Calculated properties

[PBEsol] willemite-II Si3N4, ε = +2% along [111], all other strain components zero: average distance from each atom to its closest neighbor = 1.753 Å, shortest bond length from N to its first coordination sphere = 1.752 Å, distance from N to its farthest first-shell neighbor = 1.765 Å
[PBE+D3(BJ)] Au2CdGeO4 (P-3m1, trigonal), keeping the Ag2CdGeO4 lattice: average distance from each atom to its closest neighbor = 2.196 Å
[PBE] hafnium tin oxide (HfSnO4) (C2/m, monoclinic), keeping the HfTiO4 lattice: average distance from each atom to its closest neighbor = 2.003 Å, mean bond length between the Sn site and its 6 nearest neighbours = 2.040 Å
[PBE] CsYMoWO8 (P3m1, trigonal), keeping the CsScMoWO8 lattice: average distance from each atom to its closest neighbor = 1.933 Å, mean bond length between the Y site and its 6 nearest neighbours = 2.231 Å